MoNiPt6 (P4/mmm) by r²SCAN -> magnitude of e²qQ/h at the Ni site 50.9 MHz, highest Ni NQR frequency 25.4 MHz